Calculated properties

formula & space group & system & method & result \\
\hline
magnesium scandium tin oxide MgSc$_2$SnO$_6$ & P-3m1 & - & HSE06 & a-axis lattice constant 3.345 angstrom; lattice constant c 12.73 angstrom; D$_{calc}$ 4.426 g/cm³; mean nearest-neighbor separation 2.006 angstrom; minimum distance between any two atoms 1.874 angstrom \\
famatinite-type InGa$_3$P$_4$ & - & - & r2SCAN & a-axis lattice constant 5.565 angstrom; lattice constant c 11.11 angstrom \\
magnesium aluminum oxide MgAl$_4$O$_7$ & C2/c & gallium-for-aluminum substitution (site 2 of 2), substitution level 1/16 & r2SCAN & a-axis lattice constant 12.34 angstrom; b 8.659 angstrom; lattice constant c 5.286 angstrom; average distance from the impurity site to the 4 nearest atoms 1.840 angstrom; ΔV/V (per-atom volumes) 0.511 % \\
alpha-TiPt & - & zirconium-for-titanium substitution, Zr doping level: 12.5% & r2SCAN & a-axis lattice constant 4.644 angstrom; b 2.780 angstrom; lattice constant c 4.902 angstrom; average distance from the impurity site to the 12 nearest atoms 2.872 angstrom; ΔV/V (per-atom volumes) 2.392 % \\
PbCdSe2 & P63mc & Sn substituting for Pb, 1 in 8 & r2SCAN & a-axis lattice constant 4.239 angstrom; lattice constant c 15.70 angstrom; average distance from the impurity site to the 3 nearest atoms 2.770 angstrom; ΔV/V (per-atom volumes) -0.255 % \\
copper manganese tungsten selenide Cu$_6$MnWSe$_8$ & P-4m2 & bismuth-for-selenium substitution (next to 3 Cu and 1 Mn), substitution level 1/16 & r2SCAN & a-axis lattice constant 7.935 angstrom; lattice constant c 5.607 angstrom; average distance from the impurity site to the 4 nearest atoms 2.698 angstrom; ΔV/V (per-atom volumes) 1.157 % \\
HfWZn$_4$ intermetallic & F-43m & - & r2SCAN & a-axis lattice constant 7.063 angstrom \\
WC-type hafnium monosulfide & P-6m2 & chlorine-for-sulfur substitution, substitution level 1/18 & r2SCAN & a-axis lattice constant 3.392 angstrom; lattice constant c 3.438 angstrom; average distance from the impurity site to the 6 nearest atoms 2.646 angstrom; ΔV/V (per-atom volumes) 0.060 % \\
lithium iridium lead oxide LiIrPb$_2$O$_6$ & R3 & platinum-for-lithium substitution, substitution level 1/4 & r2SCAN & a-axis lattice constant 5.629 angstrom; lattice constant c 13.63 angstrom; average distance from the impurity site to the 3 nearest atoms 2.090 angstrom; ΔV/V (per-atom volumes) -0.777 % \\
ScSbSe$_2$Te & P1 & arsenic-for-tellurium substitution (next to 2 Sb and 1 Sc), substitution level 1/6 & r2SCAN+D3(BJ) & a-axis lattice constant 3.930 angstrom; b 7.144 angstrom; lattice constant c 10.11 angstrom; average distance from the impurity site to the 3 nearest atoms 2.684 angstrom; ΔV/V (per-atom volumes) -1.930 % \\
Cd3HgSe2Te2 & Amm2 & P substituting for Te, 1 in 8 & r2SCAN & a-axis lattice constant 4.444 angstrom; b 8.957 angstrom; lattice constant c 12.61 angstrom; average distance from the impurity site to the 4 nearest atoms 2.500 angstrom; ΔV/V (per-atom volumes) -2.185 % \\
Mn4AlC2As & P-6m2 & - & PBEsol & a-axis lattice constant 2.908 angstrom; lattice constant c 11.70 angstrom \\